Simulation summary

rev-vdW-DF2 gives HCOOH* dissociation to CHOH* and O* on the Ir(211) surface at a Cp precoverage of 1.6 nm⁻² (slab area 1.82 × 10⁻¹⁴ cm² per cell) a O-C distance in the transition state (breaking bond) of 1.98 Å, a magnitude of the transition state's imaginary frequency (rigid slab) of 388 cm-1, a net Bader charge on the adsorbate in the transition state of -0.57 e and a zero-point correction to the forward barrier of -0.05 eV.
B2GP-PLYP-D3(BJ)//ωB97X-D3(BJ) predicts that the gas-phase dissociative electron attachment e⁻ + WOCl4(NCMe) → WOCl3(NCMe)⁻ (rearranged) + Cl (NCMe: acetonitrile) (remark: not checked against measurements) has a thermochemical threshold energy at 0 K of 0.04 eV.
r2SCAN + one-dimensional multiphonon theory with HSE06 coupling gives the Vac_Ti defect in anatase titanium dioxide (#141) (N↑ − N↓ equivalent to 1 μB at q = -3 and 0 μB at q = -4) (remark: one charge is never the lowest (negative U); the host also self-traps holes; from an extrapolated curve; near or past the s-wave limit, so it only shows fast capture; such values missed their lab check badly, and real capture can be far faster) a direct multiphonon capture cross-section at 300 K (hole capture at charge -4) of 1.6e-14 cm².
LAK on r2SCAN geometries predicts that an In atom (bonded to 5 O; 3.88 Å from the defect) at an O vacancy holding one H (charge -1; as H on metal; the missing O was bonded to 3 In and 1 Zn; nearest metals In at 1.9 Å, Zn at 2.2 Å, In at 2.3 Å, In at 2.5 Å and Ga at 3.2 Å) in a-In–Ga–Zn–O with cation ratio In:Ga:Zn = 4:1:1 (remark: such values missed their lab check, which had only other elements; a learned potential made the glass; it may ionize in a larger cell; metals trap two of the electrons, and in HSE06 such forms are almost never as stable as charge +1) has a quadrupole coupling C_Q of ¹¹⁵In of 181 MHz.
r2SCAN meta-GGA gives an O atom (bonded to 2 Ga and 1 Zn; 2.56 Å from the defect) at interstitial H (charge +1; as a hydroxyl; nearest metals Ga at 2.2 Å, Zn at 2.4 Å, Ga at 2.7 Å, In at 2.8 Å and In at 2.9 Å) in a-In–Ga–Zn–O with cation ratio In:Ga:Zn = 1:4:1 (remark: such values missed their lab check; a learned potential made the glass) a quadrupole coupling C_Q of ¹⁷O of 3.69 MHz and a field-gradient asymmetry η of 0.41.
r2SCAN ΔSCF on r2SCAN+rVV10 geometries gives an N atom (in C6H19AlN3; bonded to 2 C and Al; accepting an H bond from O) of reacted Al(NMe2)3 (turned into C6H19AlN3 (with H from the slab, on O)) on Si(100)-(2×1) with every dimer capped by one OH and one H, the OH groups aligned on one side of the row (0.85 nm⁻² coverage) (remark: its lab check passed, but had no case like this; the surface is metastable, as it has a lower form; other products may be lower) a core-level N 1s binding energy (from the vacuum level of the adsorbate-free surface, calibrated to one measured line) of 402.73 eV.
HSE06 hybrid DFT gives the B_Si-Al_Si complex in zircon-type hafnium silicate (lowest-energy configuration for each charge state) (remark: not checked against measurements) a relaxation volume (charge 0) of 3.6 Å³, a slope of the formation energy with tensile biaxial strain in the (001) plane (charge 0) of -13 meV/%, a slope of the formation energy with tensile strain under uniaxial stress along [100] (charge 0, minimum over orientations) of -71 meV/% and a slope of the formation energy with tensile strain under uniaxial stress along [100] (charge 0, maximum over orientations) of 59 meV/%.
ωB97M-V/C-PCM//B3LYP-D4 gives Ge–H cleavage of Ge(GeH3)3-H by NH2O⁻ (germanium cluster model, aqueous) (direct mechanism with no adduct intermediate, 3 additional explicit waters, etchant concentration 1 mol/L) (remark: this method missed its lab check) a Gibbs energy of the reactant complex relative to the separated reactants (25 °C) of 37.1 kJ/mol, a Gibbs energy of the transition state relative to the separated reactants (Ge-O forms, Ge-H breaks and H transfer, 25 °C) of 124.0 kJ/mol and a Gibbs energy of the product complex relative to the separated reactants (25 °C) of 31.2 kJ/mol.
rev-vdW-DF2 predicts that the N penetration TS at TaSi2(10-12) (Si-terminated) (4.9 N/nm² (5/cell), weakest-bound adatom, surface ↔ subsurface (≤ 2.15 Å deep), most stable site of each, rest on the surface) has a largest displacement of a host atom (in the cell, from all its N atoms together) of 1.48 Å and a strain energy of the host lattice (in the cell, from all its N atoms together) of 4.32 eV.
transition-state theory on ωB97M-V//r2SCAN+rVV10 gives the reaction O-H* + O-La(C5H5)2* → (O)2La(C5H5)* + CpH (later ligand exchange; following O-H* + LaCp3 → O-La(C5H5)2* + CpH; the grafted La is bonded to one O and two OH of the surface) on hydroxylated hexagonal La2O3(0001), with 10.0 OH per nm² (1.20 nm² cell) (remark: r2SCAN+rVV10 missed its lab check on barriers; the products lie above the transition state) a log10 of the rate constant of crossing the barrier in s⁻¹ (100 °C) of -4.5, a log10 of the rate constant of crossing the barrier in s⁻¹ (200 °C) of -0.8, a log10 of the rate constant of crossing the barrier in s⁻¹ (300 °C) of 1.6 and a log10 of the rate constant of crossing the barrier in s⁻¹ (400 °C) of 3.2.
DD-PBE0 on HSE06 geometries gives the Os_Zn defect in wurtzite zinc oxide (#186) (charge +1, spin 3/2, about Cs symmetry, nucleus: Zn with 4 O at 1.95 Å, 3.47 Å from the atom with the most spin, mean of 2 alike) (remark: the ground state is unsure; the isotropic part lacks core polarization) an isotropic ⁶⁷Zn hyperfine coupling a of 5.89 MHz and an axial ⁶⁷Zn hyperfine coupling b (A∥ = a + 2b) of 0.50 MHz.
HISS gives oxygen vacancy (V_O) close to the interface between amorphous HfO2 and amorphous Al2O3 (5.0 Å deep in a-Al2O3 from interface 1, bonded to 3 Al, for EF at the valence band edge of a-HfO2 and O2 molecules as the reservoir) (remark: one site in one model; not converged with the cell's size; not checked against measurements) a formation energy (charge 0) of 7.24 eV.